Simulation summary

Compound; Space group; Case; Theory; Result
triclinic BeZnPb2P2As2; P1; -; PET-MAD-S 1.6 (machine-learned potential); E_form -0.11 eV/atom
monoclinic ScMo5; C2/m; biaxially strained by +1.5% in the (001) plane; HSEsol; calculated VBM–CBM gap 0.00 eV